{"formula": "CHF3 on clean monoclinic HfO2(-111)", "case": "intact molecule, surface coverage 0.76 nm^-2", "xc": "rev-vdW-DF2//r2SCAN+rVV10", "remark": "not checked against measurements", "adsorption energy (negative if bound) [eV]": -0.55}
{"formula": "single Ru adatom on 1 ML pseudomorphic Cu/Ir(111)", "xc": "r2SCAN+rVV10", "remark": "the adatom is metastable, as it's lower once it enters or rearranges the surface; it's partly embedded in the top layer; the added element's arrangement is assumed", "energy change on exchange with a surface atom [eV]": -1.116}
{"formula": "gas-phase reaction MgCl → Mg + Cl", "xc": "r2SCAN-D4//PBE0-D3(BJ)", "remark": "not checked against measurements", "bond dissociation enthalpy at 298 K [kJ/mol]": 345.2}
{"formula": "breaking of the germanium–oxygen bond of Ge(OH)3-OSiH3, a cluster mimicking the oxide formed from SiGe, by the F⁻ ion in water", "case": "3 extra explicit H2O, [etchant] = 1 M, associative pathway", "xc": "PBE0-D3(BJ)/SMD//B3LYP-D4", "remark": "this method missed its lab check", "Gibbs energy barrier at 25 °C (largest rise from the reactants or any minimum reached first) [kJ/mol]": 52.3, "log10 of the Eyring rate per bond in s⁻¹ (25 °C, 1 mol/L of etchant)": 3.6}